Calculated properties

[r2SCAN-D4//ωB97X-D3(BJ)] the gas-phase ligand exchange BCl3 + Al(CH3)3 → BCl2CH3 + Al(CH3)2Cl (remark: not checked against measurements): enthalpy barrier at 298 K with respect to the free reactants on the singlet potential energy surface = -4.2 kJ mol⁻¹
[transition-state theory on r2SCAN+rVV10] clean Ru(0001), RuO4 adsorbed on a full inhibitor layer of 2,2,6,6-tetramethyl-3,5-heptanedione (enol) (bound by Hthd → C11H19O2* + ½ H2; 1.9 per nm²), less one molecule per cell,, 1.57 nm² surface unit cell, gas-phase pressure of 10 Pa (remark: not checked against measurements; the adsorbed precursor has a lower state, perhaps behind a barrier; with estimated vibrations): base-10 logarithm of the equilibrium fractional coverage of the intact adsorbate at 250 °C, without reactions = 0.0
[r2SCAN meta-GGA] symmetrical tilt grain boundary (11-22)[1-100] in hcp osmium (remark: not checked against measurements): separation energy = 7.27 J m-2
[PBEsol ΔSCF on r2SCAN+rVV10 geometries] hydroxylated monoclinic HfO2(-111), with 2.3 terminal OH and 2.3 bridging OH per nm², Cl atom (in Cl3Zr; bonded to Zr, and to Hf of the surface; one of 2 alike) of reacted ZrCl4 (split into Cl3Zr (on Hf and O) and Cl (on Hf)), coverage 0.76 per nm² (remark: its lab check passed, but had no case like this; other products may be lower): chlorine 2p3/2 ionisation energy referred to the adsorbate-free surface's vacuum level after calibration against a single measured line = 203.79 eV
[HSE06 on r2SCAN geometries] non-crystalline InGaZnO4 formed by cooling at 270 kelvin per picosecond, O atom (bonded to 2 In and 1 Ga; 3.08 Å from the defect) at an O vacancy (charge 0; the missing O was bonded to 2 In, 1 Ga and 1 Zn; nearest metals Ga at 1.6 Å, In at 1.9 Å, Zn at 2.0 Å, In at 2.3 Å and In at 3.6 Å) (remark: such values missed their lab check; a learned potential made the glass): nuclear quadrupole coupling constant C_Q of ¹⁷O = 4.04 MHz
[HSE06 hybrid DFT] Co_W point defect in suspended monolayer 2H-WSe2 (remark: a charge is only barely stable; such values missed their lab check): E(-/2-) - E_VBM = 2.07 eV, E_CBM - E(-/2-) = 0.01 eV, (-1/-2) charge transition level relative to the vacuum level = -3.41 eV
[r2SCAN meta-GGA] Co at the coincidence interface of Cu(111) with Ru(0001), substituting on the most compressed Cu site, one solute atom per 0.72 nm², matched at 13:12 surface cells, rotated by 16.1°, Ru strained by -2.7% and -2.7% (remark: not checked against measurements; an idealized interface, with no sites tried inside the Ru): solute binding energy relative to a substitutional site in bulk Cu, negative if bound = 0.01 eV
[r2SCAN + Boltzmann transport with a constant mean free path] Li2AuIn [F-43m], r2SCAN structure (remark: this method missed its lab check): single-band carrier concentration at 295 K from the absolute value of the mean R_H = 9.98 ×10²² cm⁻³, Hall mobility at 295 K normalized to a 1 nm mean free path = 0.635 cm²/Vs